Computed values

crystal & symmetry & system & functional & lowest Γ-point phonon frequency excluding acoustic modes (imaginary reported as negative) [1/cm] \\
\hline
ZnPb$_{3}$S$_{3}$Te & R3m, #160 & - & r2SCAN & 32.39 \\
TaIrSi & F-43m & - & BLYP & 181.4 \\
Sn$_{2}$Mg$_{2}$P$_{3}$As & C2, #5 & +2.25% biaxial strain parallel to (001), zero out-of-plane strain & PBEsol & 78.52 \\
AgCa & Cmcm, #63 & - & LDA & 82.47 \\
tetragonal PtS & - & +1.5% shear deformation between [110] and [001] & BEEF-vdW & 100.6 \\
AsTe & I4/mmm & - & rVV10 & 57.84 \\
SnZrSi2O7 & C2 & - & MACE-MPA-0 (machine-learned potential) & 37.27 \\
Zn$_{3}$Cd$_{2}$S$_{2}$Te$_{3}$ & R3m, #160 & under biaxial strain of +0.8% in the (0001) plane & PET-OMat-S+D3(BJ) (machine-learned potential) & 24.98 \\